At the r2SCAN+rVV10 level, a surface Ru atom (bonded to 6 Al and 4 Ru, and to Si and I of the adsorbate; 0.3 Å above the adsorbate-free surface's top heavy atom) beside reacted SiI4 (split into ISi (on Ru) and 3 × I (on Ru)) on pristine RuAl (110) facet (coverage 1.00 per nm²) (remark: other products may be lower) shows a shortest bond length Ru-Al of 2.60 Å, a longest bond length Ru-Al of 2.79 Å, a shortest bond length Ru-Ru of 2.98 Å, a longest bond length Ru-Ru of 3.15 Å, a bond length Ru-Si (to the adsorbate) of 2.30 Å and a bond length Ru-I (to the adsorbate) of 2.72 Å.